* BaGa<sub>4</sub>O<sub>7</sub> [Pmn2<sub>1</sub>], magnesium at the gallium position (MgGa), 4b position, fractional coordinates 0.25, 0.19, 0.48: r²SCAN with HSE06 band edges free-to-bound emission linewidth at 300 K (electron capture in charge state 0) 0.64 eV
* Hf3O3N2 [Cm], interstitial H, in the growth that favours it most: r²SCAN with HSE06 band edges (remark: further charges may be stable) formation energy for E<sub>F</sub> in the middle of the band gap 1.00 eV
* rhenium(III) iodide [P2<sub>1</sub>/m], fluorine at the iodine position (FI), 2e site (0.46, 0.25, 0.56), in equilibrium with the decomposition products of the host: r²SCAN+rVV10 with HSE06 band edges formation energy for E<sub>F</sub> in the middle of the band gap 0.32 eV
* LaPtZn3 [Cmcm], (001) surface, ending in half a plane of Zn over LaPtZn: r2SCAN γ<sub>surf</sub> 1.17 J/m²
* Sc<sub>4</sub>Ru<sub>3</sub>Al(10-11) surface [R-3m], top layer a half layer of Al, then Sc: r2SCAN vacuum work function 3.51 eV
* FePS [P2<sub>1</sub>/c]: r2SCAN E<sub>hull</sub> 37 meV atom⁻¹, atomization energy per atom 4.13 eV/atom, mass per unit volume 5.06 g/cm3; vs lab value: density = 4.84 g/cm³ (arsenopyrite type, 298 K, X-ray density)
* Sc3Fe2Si3 [Cmcm], dilute B solute on Si's site: r2SCAN (remark: with a chemical potential of -1.07 eV for the replaced atom) ΔH<sub>sol</sub> (elemental solute reference) -0.10 eV
* Tl₂PdI₄Br₂ [C2/m, no. 12]: r²SCAN+rVV10 mean atomic volume 33.5 Å3/atom
* wurtzite gallium(III) nitride [P6<sub>3</sub>mc], lithium–lithium complex (LiGa–LiGa): HSE06 (remark: the host may rearrange around Li_Ga–Li_Ga(0); shallow levels aren't counted) highest stable charge state q<sub>max</sub> 0 e
* Y<sub>6</sub>Ir<sub>2</sub>O(010) surface [P2<sub>1</sub>/c], top layer 2 Y, then Ir: r2SCAN shift of the outer Y atoms toward the vacuum, relative to the slab midplane -0.31 angstrom
* CaZnSi<sub>2</sub>O<sub>6</sub> clinopyroxene: r²SCAN with HSE06 band edges (remark: only lower bounds) p-type limit of E<sub>F</sub> − E<sub>V</sub> 1.26 eV, depth of the n-type pinning level below E<sub>C</sub> 1.65 eV
* Cu2HgSiTe3Se [Cm], Al on Si's site, in the growth that favours it most: r²SCAN+rVV10 with HSE06 band edges ΔE<sub>f</sub>(q = 0) with the Fermi energy at the VBM 0.71 eV, ΔE<sub>f</sub>(q = -1) with the Fermi energy at the VBM 0.73 eV